First-principles data

1. vacant O site in amorphous In–Ga–Zn oxide (In:Ga:Zn = 2:1:1), 171-atom supercell, sample 4, E$_{F}$ at the CBM, referenced to ½O$_{2}$: HSE06 (relaxed in HSE06) (remark: a learned potential made the glass; not checked against measurements; the highest saddle's energy is only estimated; corrected for the glass's own relaxation) ΔE$_{f}$(min) + ΔE$_{m}$(long-range) for charge state +2 2.88 eV
2. V_O in a-In-Ga-O (In:Ga = 3:1), 180-atom supercell, sample 8, E$_{F}$ at the CBM, referenced to ½O$_{2}$: HISS (remark: a learned potential made the glass; not checked against measurements; the highest saddle's energy is only estimated; corrected for the glass's own relaxation) ΔE$_{f}$(min) + ΔE$_{m}$(long-range) for charge state +2 3.98 eV
3. vacant O site in amorphous In–Ga–Zn oxide (In:Ga:Zn = 1:2:1), 171-atom supercell, sample 6, E$_{F}$ at the CBM, referenced to ½O$_{2}$: HSE06 (relaxed in HSE06) (remark: a learned potential made the glass; not checked against measurements) ΔE$_{f}$(min) + ΔE$_{m}$(long-range) for charge state +2 3.80 eV
4. H interstitial defect in amorphous In$_{2}$O$_{3}$, averaged across samples, E$_{F}$ at the CBM, relative to half the H$_{2}$ energy: DD-PBE0 (remark: a learned potential made the glass; the activation energy is too high, to judge by measurements) ΔE$_{f}$(min) + ΔE$_{m}$(long-range) for charge state +1 -0.06 eV
5. vacant O site in amorphous In–Ga–Zn oxide (In:Ga:Zn = 1:4:1), 174-atom supercell, sample 1, E$_{F}$ at the CBM, referenced to ½O$_{2}$: HSE06 (relaxed in HSE06) (remark: a learned potential made the glass; not checked against measurements; corrected for the glass's own relaxation; a lower path may be missing) ΔE$_{f}$(min) + ΔE$_{m}$(long-range) for charge state +2 4.42 eV
6. an O vacancy in amorphous In-Ga oxide (In:Ga = 1:2), 180-atom sample no. 6, Fermi level at the conduction band minimum, against ½O2: HSE06 hybrid DFT (remark: a learned potential made the glass; not checked against measurements; corrected for the glass's own relaxation) ΔE$_{f}$(min) + ΔE$_{m}$(long-range) for charge state +2 4.15 eV
7. interstitial H in amorphous InGaZnO4 of low density (5.24 g/cm³), 168-atom sample no. 5, Fermi level at the conduction band minimum, against ½H2: HSE06 hybrid DFT (remark: a learned potential made the glass; the activation energy is too high, to judge by measurements) ΔE$_{f}$(min) + ΔE$_{m}$(long-range) for charge state +1 0.39 eV
8. V_O in a-In-Zn-O (In:Zn = 1:3), 153-atom supercell, sample 2, E$_{F}$ at the CBM, referenced to ½O$_{2}$: HSE06 (relaxed in HSE06) (remark: a learned potential made the glass; not checked against measurements) ΔE$_{f}$(min) + ΔE$_{m}$(long-range) for charge state +2 3.16 eV
9. vacant O site in amorphous In–Ga–Zn oxide (In:Ga:Zn = 3:1:2), 168-atom supercell, sample 3, E$_{F}$ at the CBM, referenced to ½O$_{2}$: DD-PBE0 (remark: a learned potential made the glass; not checked against measurements; corrected for the glass's own relaxation) ΔE$_{f}$(min) + ΔE$_{m}$(long-range) for charge state +2 3.98 eV
10. hydrogen interstitial defect in a-In-Ga-O, In/Ga = 1/5, 180-atom supercell, sample 1, E$_{F}$ at the CBM, referenced to ½H$_{2}$: r2SCAN meta-GGA (remark: a learned potential made the glass; the activation energy is too high, to judge by measurements) ΔE$_{f}$(min) + ΔE$_{m}$(long-range) for charge state +1 0.75 eV
11. interstitial H in amorphous In-Ga-Zn oxide (In:Ga:Zn = 10:1:1), mean over samples, Fermi level at the conduction band minimum, against ½H2: HSE06 hybrid DFT (remark: a learned potential made the glass; the activation energy is too high, to judge by measurements) ΔE$_{f}$(min) + ΔE$_{m}$(long-range) for charge state +1 -0.18 eV
12. H interstitial in amorphous In-Ga-Zn-O (In:Ga:Zn = 2:1:2), averaged across samples, E$_{F}$ at the CBM, relative to half the H$_{2}$ energy: r2SCAN meta-GGA (remark: a learned potential made the glass; the activation energy is too high, to judge by measurements) ΔE$_{f}$(min) + ΔE$_{m}$(long-range) for charge state +1 -0.14 eV
13. H interstitial in amorphous In-Ga-Zn-O (In:Ga:Zn = 4:1:1), 174-atom supercell, sample 1, E$_{F}$ at the CBM, referenced to ½H$_{2}$: DD-PBE0 (remark: a learned potential made the glass; the activation energy is too high, to judge by measurements) ΔE$_{f}$(min) + ΔE$_{m}$(long-range) for charge state +1 0.34 eV
14. hydrogen interstitial defect in a-In-Zn-O, In/Zn = 1/2, 156-atom supercell, sample 2, E$_{F}$ at the CBM, referenced to ½H$_{2}$: HSE06 hybrid DFT (remark: a learned potential made the glass; the activation energy is too high, to judge by measurements; corrected for the glass's own relaxation) ΔE$_{f}$(min) + ΔE$_{m}$(long-range) for charge state +1 -0.03 eV
15. amorphous Ga$_{2}$O$_{3}$ with an O vacancy, 180-atom supercell, sample 7, E$_{F}$ at the CBM, referenced to ½O$_{2}$: HSE06 hybrid DFT (remark: a learned potential made the glass; not checked against measurements; corrected for the glass's own relaxation) ΔE$_{f}$(min) + ΔE$_{m}$(long-range) for charge state +2 4.74 eV
16. an O vacancy in amorphous In-Ga-Zn oxide (In:Ga:Zn = 3:1:1), 168-atom sample no. 8, Fermi level at the conduction band minimum, against ½O2: HISS (remark: a learned potential made the glass; not checked against measurements) ΔE$_{f}$(min) + ΔE$_{m}$(long-range) for charge state +2 3.83 eV
17. interstitial H in amorphous Ga-Zn oxide (Ga:Zn = 1:2), 156-atom sample no. 1, Fermi level at the conduction band minimum, against ½H2: r2SCAN meta-GGA (remark: a learned potential made the glass; the activation energy is too high, to judge by measurements) ΔE$_{f}$(min) + ΔE$_{m}$(long-range) for charge state +1 0.51 eV
18. V_O in a-In-Zn-O (In:Zn = 2:1), 168-atom supercell, sample 7, E$_{F}$ at the CBM, referenced to ½O$_{2}$: DD-PBE0 (remark: a learned potential made the glass; not checked against measurements; corrected for the glass's own relaxation) ΔE$_{f}$(min) + ΔE$_{m}$(long-range) for charge state +2 3.15 eV
19. hydrogen interstitial defect in a-Ga-Zn-O, Ga/Zn = 5/1, averaged across samples, E$_{F}$ at the CBM, relative to half the H$_{2}$ energy: r2SCAN meta-GGA (remark: a learned potential made the glass; the activation energy is too high, to judge by measurements) ΔE$_{f}$(min) + ΔE$_{m}$(long-range) for charge state +1 0.80 eV
20. V_O in a-Ga-Zn-O (Ga:Zn = 2:1), 168-atom supercell, sample 4, E$_{F}$ at the CBM, referenced to ½O$_{2}$: HSE06 hybrid DFT (remark: a learned potential made the glass; not checked against measurements) ΔE$_{f}$(min) + ΔE$_{m}$(long-range) for charge state +2 4.97 eV
21. V_O in a-In-Zn-O (In:Zn = 1:1), 162-atom supercell, sample 4, E$_{F}$ at the CBM, referenced to ½O$_{2}$: HISS (remark: a learned potential made the glass; not checked against measurements; the highest saddle's energy is only estimated) ΔE$_{f}$(min) + ΔE$_{m}$(long-range) for charge state +2 3.84 eV
22. vacant O site in amorphous In–Ga–Zn oxide (In:Ga:Zn = 1:3:2), 168-atom supercell, sample 6, E$_{F}$ at the CBM, referenced to ½O$_{2}$: DD-PBE0 (remark: a learned potential made the glass; not checked against measurements) ΔE$_{f}$(min) + ΔE$_{m}$(long-range) for charge state +2 5.45 eV
23. H interstitial in amorphous In-Ga-Zn-O (In:Ga:Zn = 2:3:1), 174-atom supercell, sample 8, E$_{F}$ at the CBM, referenced to ½H$_{2}$: HSE06 (relaxed in HSE06) (remark: a learned potential made the glass; the activation energy is too high, to judge by measurements) ΔE$_{f}$(min) + ΔE$_{m}$(long-range) for charge state +1 0.47 eV
24. an O vacancy in amorphous Ga-Zn oxide (Ga:Zn = 1:5), 150-atom sample no. 5, Fermi level at the conduction band minimum, against ½O2: DD-PBE0 (remark: a learned potential made the glass; not checked against measurements) ΔE$_{f}$(min) + ΔE$_{m}$(long-range) for charge state +2 5.60 eV
25. vacant O site in amorphous In–Ga–Zn oxide (In:Ga:Zn = 2:1:3), 162-atom supercell, sample 4, E$_{F}$ at the CBM, referenced to ½O$_{2}$: HSE06 hybrid DFT (remark: a learned potential made the glass; not checked against measurements; corrected for the glass's own relaxation) ΔE$_{f}$(min) + ΔE$_{m}$(long-range) for charge state +2 3.03 eV
26. hydrogen interstitial defect in a-Ga-Zn-O, Ga/Zn = 1/1, 162-atom supercell, sample 7, E$_{F}$ at the CBM, referenced to ½H$_{2}$: HSE06 hybrid DFT (remark: a learned potential made the glass; the activation energy is too high, to judge by measurements) ΔE$_{f}$(min) + ΔE$_{m}$(long-range) for charge state +1 0.92 eV
27. H interstitial in amorphous In-Ga-Zn-O (In:Ga:Zn = 1:1:2), 162-atom supercell, sample 7, E$_{F}$ at the CBM, referenced to ½H$_{2}$: HSE06 (relaxed in HSE06) (remark: a learned potential made the glass; the activation energy is too high, to judge by measurements; corrected for the glass's own relaxation) ΔE$_{f}$(min) + ΔE$_{m}$(long-range) for charge state +1 0.37 eV
28. V_O in a-In-Ga-O (In:Ga = 2:1), 180-atom supercell, sample 1, E$_{F}$ at the CBM, referenced to ½O$_{2}$: r2SCAN meta-GGA (remark: a learned potential made the glass; not checked against measurements) ΔE$_{f}$(min) + ΔE$_{m}$(long-range) for charge state +2 2.65 eV
29. vacant O site in amorphous In–Ga–Zn oxide (In:Ga:Zn = 5:1:3), 168-atom supercell, sample 6, E$_{F}$ at the CBM, referenced to ½O$_{2}$: HSE06 (relaxed in HSE06) (remark: a learned potential made the glass; not checked against measurements) ΔE$_{f}$(min) + ΔE$_{m}$(long-range) for charge state +2 2.67 eV
30. vacant O site in amorphous In–Ga–Zn oxide (In:Ga:Zn = 1:1:4), 156-atom supercell, sample 6, E$_{F}$ at the CBM, referenced to ½O$_{2}$: HISS (remark: a learned potential made the glass; not checked against measurements; corrected for the glass's own relaxation) ΔE$_{f}$(min) + ΔE$_{m}$(long-range) for charge state +2 4.87 eV
31. hydrogen interstitial defect in a-In-Zn-O, In/Zn = 5/1, 174-atom supercell, sample 2, E$_{F}$ at the CBM, referenced to ½H$_{2}$: HSE06 hybrid DFT (remark: a learned potential made the glass; the activation energy is too high, to judge by measurements) ΔE$_{f}$(min) + ΔE$_{m}$(long-range) for charge state +1 -0.46 eV
32. H interstitial in amorphous In-Ga-Zn-O (In:Ga:Zn = 1:3:6), 154-atom supercell, sample 4, E$_{F}$ at the CBM, referenced to ½H$_{2}$: HSE06 (relaxed in HSE06) (remark: a learned potential made the glass; the activation energy is too high, to judge by measurements) ΔE$_{f}$(min) + ΔE$_{m}$(long-range) for charge state +1 0.47 eV